Simulation summary

Within r2SCAN+U shifted to the HSE06 gap, CoSO4 (cobalt sulphate) in Pmn21 is found to have a static refractive index n(0) of 1.74, a high-frequency dielectric constant ε∞ of 3.02, a n at 589 nm of 1.76, a Δn (long-wavelength limit) of 0.022, a birefringence at 589 nm of 0.021 and a νd of 57.
AlNaPo2 in I4/mcm was studied in r2SCAN+rVV10 shifted to the HSE06 gap, where its static refractive index n(0) equals 2.95, its high-frequency dielectric constant ε∞ equals 8.71, its n at 589 nm equals 3.51, its Δn (long-wavelength limit) equals 0.276, its birefringence at 589 nm equals 0.288 and its absorption threshold for vertical transitions at α = 1 μm⁻¹ equals 1.96 eV.
GdB3F12 in P63/m was studied in r2SCAN shifted to the HSE06 gap, where its static refractive index n(0) equals 1.36, its high-frequency dielectric constant ε∞ equals 1.85, its n at 589 nm equals 1.36, its Δn (long-wavelength limit) equals 0.001, its birefringence at 589 nm equals 0.001 and its νd equals 160.
Bi2Ca2Sr2O in I4/mmm was studied in r2SCAN shifted to the HSE06 gap + SOC, where its static refractive index n(0) equals 2.93, its high-frequency dielectric constant ε∞ equals 8.60, its n at 589 nm equals 3.36, its Δn (long-wavelength limit) equals 0.151, its birefringence at 589 nm equals 0.257 and its absorption threshold for vertical transitions at α = 1 μm⁻¹ equals 0.98 eV.
Within r2SCAN+rVV10 shifted to the HSE06 gap, AlIn2NaCl6 in P-3m1 is found to have a static refractive index n(0) of 1.89, a high-frequency dielectric constant ε∞ of 3.58, a n at 589 nm of 1.95, a Δn (long-wavelength limit) of 0.051, a birefringence at 589 nm of 0.063 and a νd of 21.
PuBaRb2F8 in I-4m2 was studied in r2SCAN shifted to the HSE06 gap, where its static refractive index n(0) equals 1.50, its high-frequency dielectric constant ε∞ equals 2.25, its n at 589 nm equals 1.51, its Δn (long-wavelength limit) equals 0.007, its birefringence at 589 nm equals 0.008 and its νd equals 72.
NiCuNaF6 in P-31c was studied in r2SCAN+U shifted to the HSE06 gap, where its static refractive index n(0) equals 1.63, its high-frequency dielectric constant ε∞ equals 2.64, its n at 589 nm equals 1.73, its Δn (long-wavelength limit) equals 0.095, its birefringence at 589 nm equals 0.169 and its absorption threshold for vertical transitions at α = 1 μm⁻¹ equals 2.62 eV.
AgTl3Rb3Cl8 in C2/m was studied in r2SCAN+rVV10 shifted to the HSE06 gap, where its static refractive index n(0) equals 1.85, its high-frequency dielectric constant ε∞ equals 3.44, its n at 589 nm equals 1.97, its Δn (long-wavelength limit) equals 0.092, its birefringence at 589 nm equals 0.168 and its absorption threshold for vertical transitions at α = 1 μm⁻¹ equals 0.99 eV.
C8H12Cl3N5Os in C2/c was studied in r2SCAN+rVV10 shifted to the HSE06 gap, where its static refractive index n(0) equals 1.83, its high-frequency dielectric constant ε∞ equals 3.35, its n at 589 nm equals 1.88, its Δn (long-wavelength limit) equals 0.022, its birefringence at 589 nm equals 0.037 and its νd equals 20.
Within r2SCAN shifted to the HSE06 gap, Bi2LaO4Cl in P4/mmm is found to have a static refractive index n(0) of 2.23, a high-frequency dielectric constant ε∞ of 4.97, a n at 589 nm of 2.32, a Δn (long-wavelength limit) of 0.121, a birefringence at 589 nm of 0.127 and an absorption threshold for vertical transitions at α = 1 μm⁻¹ of 2.88 eV.
Tl3OAt in P63/mmc was studied in r2SCAN shifted to the HSE06 gap + SOC, where its static refractive index n(0) equals 3.13, its high-frequency dielectric constant ε∞ equals 9.80, its n at 589 nm equals 4.04, its Δn (long-wavelength limit) equals 0.375, its birefringence at 589 nm equals 0.751 and its absorption threshold for vertical transitions at α = 1 μm⁻¹ equals 1.33 eV.
Within r2SCAN+rVV10 shifted to the HSE06 gap, aubertite (CuAl(SO4)2Cl·14H2O) is found to have a static refractive index n(0) of 1.45, a high-frequency dielectric constant ε∞ of 2.11, a n at 589 nm of 1.46, a Δn (long-wavelength limit) of 0.031, a birefringence at 589 nm of 0.032 and a νd of 100. When it is measured, the refractive index is 1.482 (aubertite, at 589 nm, biaxial).
HoErO2Se in P21/m was studied in r2SCAN shifted to the HSE06 gap, where its static refractive index n(0) equals 2.22, its high-frequency dielectric constant ε∞ equals 4.91, its n at 589 nm equals 2.29, its Δn (long-wavelength limit) equals 0.132, its birefringence at 589 nm equals 0.162 and its νd equals 21.
Within r2SCAN shifted to the HSE06 gap, AmCs5O6 in C2/m is found to have a static refractive index n(0) of 1.95, a high-frequency dielectric constant ε∞ of 3.79, a n at 589 nm of 1.83, a Δn (long-wavelength limit) of 0.019, a birefringence at 589 nm of 0.120 and an absorption threshold for vertical transitions at α = 1 μm⁻¹ of 1.98 eV.
Hg2CdO6S in P-1 was studied in r2SCAN shifted to the HSE06 gap, where its static refractive index n(0) equals 1.89, its high-frequency dielectric constant ε∞ equals 3.57, its n at 589 nm equals 1.93, its Δn (long-wavelength limit) equals 0.195, its birefringence at 589 nm equals 0.214 and its νd equals 33.
C13H14O2 in P21 was studied in r2SCAN+rVV10 shifted to the HSE06 gap, where its static refractive index n(0) equals 1.79, its high-frequency dielectric constant ε∞ equals 3.21, its n at 589 nm equals 1.86, its Δn (long-wavelength limit) equals 0.290, its birefringence at 589 nm equals 0.364 and its νd equals 14.
Within r2SCAN shifted to the HSE06 gap, Ho(SO4)F in Pnma is found to have a static refractive index n(0) of 1.63, a high-frequency dielectric constant ε∞ of 2.65, a n at 589 nm of 1.64, a Δn (long-wavelength limit) of 0.029, a birefringence at 589 nm of 0.030 and a νd of 79.
RbAgYBr5 in C2/c was studied in r2SCAN+rVV10 shifted to the HSE06 gap, where its static refractive index n(0) equals 1.82, its high-frequency dielectric constant ε∞ equals 3.32, its n at 589 nm equals 1.87, its Δn (long-wavelength limit) equals 0.029, its birefringence at 589 nm equals 0.035 and its νd equals 26.
Within r2SCAN+rVV10 shifted to the HSE06 gap, InAu2CuO6 in C2/c is found to have a static refractive index n(0) of 2.61, a high-frequency dielectric constant ε∞ of 6.81, a n at 589 nm of 3.24, a Δn (long-wavelength limit) of 0.617, a birefringence at 589 nm of 0.954 and an absorption threshold for vertical transitions at α = 1 μm⁻¹ of 2.10 eV.
VHg3Se2F6 in C2/m was studied in r2SCAN+U+rVV10 shifted to the HSE06 gap, where its static refractive index n(0) equals 2.07, its high-frequency dielectric constant ε∞ equals 4.28, its n at 589 nm equals 2.13, its Δn (long-wavelength limit) equals 0.051, its birefringence at 589 nm equals 0.054 and its νd equals 27.
Within r2SCAN+rVV10 shifted to the HSE06 gap, C10H18I2O4Sn in C2/c is found to have a static refractive index n(0) of 1.73, a high-frequency dielectric constant ε∞ of 2.99, a n at 589 nm of 1.76, a Δn (long-wavelength limit) of 0.046, a birefringence at 589 nm of 0.050 and a νd of 30.
Within r2SCAN+U shifted to the HSE06 gap, RbMn4P3O12 in Pnnm is found to have a static refractive index n(0) of 1.65, a high-frequency dielectric constant ε∞ of 2.73, a n at 589 nm of 1.67, a Δn (long-wavelength limit) of 0.012, a birefringence at 589 nm of 0.013 and a νd of 61.
Within r2SCAN+rVV10 shifted to the HSE06 gap, C14H14MnN10 in P21/c is found to have a static refractive index n(0) of 1.92, a high-frequency dielectric constant ε∞ of 3.67, a n at 589 nm of 2.10, a Δn (long-wavelength limit) of 0.583, a birefringence at 589 nm of 0.830 and an absorption threshold for vertical transitions at α = 1 μm⁻¹ of 1.98 eV.
Tl2YNpO8 in Cmmm was studied in r2SCAN shifted to the HSE06 gap, where its static refractive index n(0) equals 2.23, its high-frequency dielectric constant ε∞ equals 4.97, its n at 589 nm equals 2.36, its Δn (long-wavelength limit) equals 0.235, its birefringence at 589 nm equals 0.277 and its absorption threshold for vertical transitions at α = 1 μm⁻¹ equals 2.82 eV.
Within r2SCAN+rVV10 shifted to the HSE06 gap, Ba3TaAs3O in Pnma is found to have a static refractive index n(0) of 2.69, a high-frequency dielectric constant ε∞ of 7.23, a n at 589 nm of 3.53, a Δn (long-wavelength limit) of 0.348, a birefringence at 589 nm of 0.939 and an absorption threshold for vertical transitions at α = 1 μm⁻¹ of 1.84 eV.
Zr2Ir2BiAs in Pm was studied in r2SCAN shifted to the HSE06 gap + SOC, where its static refractive index n(0) equals 4.12, its high-frequency dielectric constant ε∞ equals 17.0, its n at 589 nm equals 4.67, its Δn (long-wavelength limit) equals 0.031, its birefringence at 589 nm equals 0.042 and its absorption threshold for vertical transitions at α = 1 μm⁻¹ equals 0.67 eV.
Within r2SCAN shifted to the HSE06 gap + SOC, RbIF2 in R-3m is found to have a static refractive index n(0) of 1.58, a high-frequency dielectric constant ε∞ of 2.49, a n at 589 nm of 1.60, a Δn (long-wavelength limit) of 0.225, a birefringence at 589 nm of 0.242 and a νd of 36.
Within r2SCAN shifted to the HSE06 gap, Ba2Sb2O7 in Imma is found to have a static refractive index n(0) of 1.93, a high-frequency dielectric constant ε∞ of 3.73, a n at 589 nm of 1.97, a Δn (long-wavelength limit) of 0.021, a birefringence at 589 nm of 0.022 and a νd of 31.
Within r2SCAN+rVV10 shifted to the HSE06 gap, Cs3As (caesium arsenide) in P63cm is found to have a static refractive index n(0) of 2.67, a high-frequency dielectric constant ε∞ of 7.12, a n at 589 nm of 2.79, a Δn (long-wavelength limit) of 0.076, a birefringence at 589 nm of 0.548 and an absorption threshold for vertical transitions at α = 1 μm⁻¹ of 1.24 eV.
Within r2SCAN+rVV10 shifted to the HSE06 gap, C4H9ClN2 in C2/c is found to have a static refractive index n(0) of 1.65, a high-frequency dielectric constant ε∞ of 2.72, a n at 589 nm of 1.67, a Δn (long-wavelength limit) of 0.048, a birefringence at 589 nm of 0.051 and a νd of 46.
Within r2SCAN shifted to the HSE06 gap, ZrSc3Li3S8 in R-3m is found to have a static refractive index n(0) of 2.53, a high-frequency dielectric constant ε∞ of 6.41, a n at 589 nm of 2.76, a Δn (long-wavelength limit) of 0.211, a birefringence at 589 nm of 0.309 and an absorption threshold for vertical transitions at α = 1 μm⁻¹ of 2.52 eV.
Cu2C4N2H3SCl in P-1 was studied in r2SCAN+rVV10 shifted to the HSE06 gap, where its static refractive index n(0) equals 2.23, its high-frequency dielectric constant ε∞ equals 4.98, its n at 589 nm equals 2.53, its Δn (long-wavelength limit) equals 0.494, its birefringence at 589 nm equals 0.781 and its absorption threshold for vertical transitions at α = 1 μm⁻¹ equals 2.26 eV.